Calculated properties

Compound & Case & Theory & Remark & Result \\
\hline
V_O–H complex, with one H inside the vacancy, in a-InGaSnZnO (In:Ga:Sn:Zn = 2:1:1:2) & site mean & HSE06 & a learned potential made the glass; not checked against measurements; leaves out levels buried in the valence band, so may be too shallow; some of its traps are shallow in r2SCAN, and may ionise in a larger cell & occupied KS defect level relative to the CBM, charge state -1 -0.75 eV \\
missing oxygen atom in amorphous In-La oxide with an In-to-La atomic ratio of 5:1 & site mean & DD-PBE0 & a learned potential made the glass; leaves out levels buried in the valence band, so may be too shallow; some of its traps are shallow in r2SCAN, and may ionise in a larger cell & occupied KS defect level relative to the CBM, charge state 0 -1.64 eV \\